- single Pd adatom at a close-packed step of V(110): transition-state theory on RPBE with PBEsol's prefactor (remark: the same calculation in r2SCAN+rVV10 missed its lab check on barriers; the program warned about an electronic state; the prefactor is assumed, and may be tenfold off) frequency per pathway of exchange descent at the step edge at 25 °C 110000 s⁻¹, frequency per pathway of exchange descent at the step edge at 100 °C 3.1e+06 s⁻¹, frequency per pathway of exchange descent at the step edge at 250 °C 1.3e+08 s⁻¹, frequency per pathway of exchange descent at the step edge at 400 °C 1.1e+09 s⁻¹
- a single Ti adatom at a B step (with a triangular microfacet) of Ag(111): transition-state theory on PBEsol with r2SCAN+rVV10's prefactor (remark: the same calculation in r2SCAN+rVV10 missed its lab check on barriers; the adatom is metastable, as it's lower once it enters or rearranges the surface; the prefactor is assumed, and may be tenfold off; only a scale, as the barrier is under 3 kT) frequency per pathway of exchange descent at the step edge at 25 °C 4e+11 s⁻¹, frequency per pathway of exchange descent at the step edge at 100 °C 5.3e+11 s⁻¹, frequency per pathway of exchange descent at the step edge at 250 °C 7.3e+11 s⁻¹, frequency per pathway of exchange descent at the step edge at 400 °C 8.7e+11 s⁻¹
- single Mo adatom at a triangular-microfacet step edge (B step) on the (111) face of Pd: transition-state theory on PBEsol (remark: the same calculation in r2SCAN+rVV10 missed its lab check on barriers; the adatom is metastable, as it's lower once it enters or rearranges the surface; a lower route may have been missed; the program warned about an electronic state; functionals disagree on its spin; the prefactor is assumed, and may be tenfold off; only a scale, as the barrier is under 3 kT) frequency per pathway of exchange descent at the step edge at 400 °C 3.8e+11 s⁻¹
- single Nb adatom at a triangular-microfacet step edge (B step) on the (111) face of Rh: transition-state theory on PBEsol (remark: the same calculation in r2SCAN+rVV10 missed its lab check on barriers; the adatom is metastable, as it's lower once it enters or rearranges the surface; the prefactor is assumed, and may be tenfold off; only a scale, as the barrier is under 3 kT) frequency per pathway of exchange descent at the step edge at 25 °C 9.5e+11 s⁻¹, frequency per pathway of exchange descent at the step edge at 100 °C 1.2e+12 s⁻¹, frequency per pathway of exchange descent at the step edge at 250 °C 1.5e+12 s⁻¹, frequency per pathway of exchange descent at the step edge at 400 °C 1.7e+12 s⁻¹
- single W adatom at a close-packed step of Ir(100): transition-state theory on RPBE with r2SCAN+rVV10's prefactor (remark: the same calculation in r2SCAN+rVV10 missed its lab check on barriers; the adatom is metastable, as it's lower once it enters or rearranges the surface; the prefactor is assumed, and may be tenfold off) frequency per pathway of exchange descent at the step edge at 25 °C 1.2e-05 s⁻¹, frequency per pathway of exchange descent at the step edge at 100 °C 0.037 s⁻¹, frequency per pathway of exchange descent at the step edge at 250 °C 330 s⁻¹, frequency per pathway of exchange descent at the step edge at 400 °C 53000 s⁻¹
- a single Zn adatom at a close-packed step of Ta(110): transition-state theory on r2SCAN+rVV10 with PBEsol's prefactor (remark: this method missed its lab check on barriers; the program warned about an electronic state; the slab's magnetism may be an artefact; the prefactor is assumed, and may be tenfold off) frequency per pathway of exchange descent at the step edge at 25 °C 0.0071 s⁻¹, frequency per pathway of exchange descent at the step edge at 100 °C 5.2 s⁻¹, frequency per pathway of exchange descent at the step edge at 250 °C 9700 s⁻¹, frequency per pathway of exchange descent at the step edge at 400 °C 630000 s⁻¹
- single adatom of Rh at a step of type A (square microfacet) on Os(0001): transition-state theory on RPBE with r2SCAN+rVV10's prefactor (remark: the same calculation in r2SCAN+rVV10 missed its lab check on barriers; the prefactor is assumed, and may be tenfold off) frequency per pathway of exchange descent at the step edge at 25 °C 1.3e-09 s⁻¹, frequency per pathway of exchange descent at the step edge at 100 °C 2.7e-05 s⁻¹, frequency per pathway of exchange descent at the step edge at 250 °C 2.2 s⁻¹, frequency per pathway of exchange descent at the step edge at 400 °C 1200 s⁻¹
- a single Cr adatom at a close-packed step of Al(100): transition-state theory on r2SCAN+rVV10 (remark: this method missed its lab check on barriers; the prefactor is assumed, and may be tenfold off) frequency per pathway of exchange descent at the step edge at 25 °C 55000 s⁻¹, frequency per pathway of exchange descent at the step edge at 100 °C 2.1e+06 s⁻¹, frequency per pathway of exchange descent at the step edge at 250 °C 1.4e+08 s⁻¹, frequency per pathway of exchange descent at the step edge at 400 °C 1.4e+09 s⁻¹
- a single Mn adatom at an A step (with a square microfacet) of Re(0001): transition-state theory on r2SCAN+rVV10 (remark: this method missed its lab check on barriers; functionals disagree on its spin; the prefactor is assumed, and may be tenfold off) frequency per pathway of exchange descent at the step edge at 25 °C 0.0068 s⁻¹, frequency per pathway of exchange descent at the step edge at 100 °C 5.1 s⁻¹, frequency per pathway of exchange descent at the step edge at 250 °C 9800 s⁻¹, frequency per pathway of exchange descent at the step edge at 400 °C 650000 s⁻¹
- single adatom of Rh at a step of type A (square microfacet) on Hf(0001): transition-state theory on PBEsol (remark: the same calculation in r2SCAN+rVV10 missed its lab check on barriers; the prefactor is assumed, and may be tenfold off) frequency per pathway of exchange descent at the step edge at 25 °C 5.4 s⁻¹, frequency per pathway of exchange descent at the step edge at 100 °C 1300 s⁻¹, frequency per pathway of exchange descent at the step edge at 250 °C 620000 s⁻¹, frequency per pathway of exchange descent at the step edge at 400 °C 1.9e+07 s⁻¹
- a single W adatom at a B step (with a triangular microfacet) of Cu(111): transition-state theory on r2SCAN+rVV10 (remark: this method missed its lab check on barriers; the adatom is metastable, as it's lower once it enters or rearranges the surface; functionals disagree on its spin; the prefactor is assumed, and may be tenfold off; only a scale, as the barrier is under 3 kT) frequency per pathway of exchange descent at the step edge at 25 °C 6.3e+11 s⁻¹, frequency per pathway of exchange descent at the step edge at 100 °C 6.9e+11 s⁻¹, frequency per pathway of exchange descent at the step edge at 250 °C 7.7e+11 s⁻¹, frequency per pathway of exchange descent at the step edge at 400 °C 8.2e+11 s⁻¹
- single adatom of Au at a step of type A (square microfacet) on Pt(111): transition-state theory on RPBE with PBEsol's prefactor (remark: the same calculation in r2SCAN+rVV10 missed its lab check on barriers; the prefactor is assumed, and may be tenfold off) frequency per pathway of exchange descent at the step edge at 25 °C 22 s⁻¹, frequency per pathway of exchange descent at the step edge at 100 °C 3200 s⁻¹, frequency per pathway of exchange descent at the step edge at 250 °C 950000 s⁻¹, frequency per pathway of exchange descent at the step edge at 400 °C 2.2e+07 s⁻¹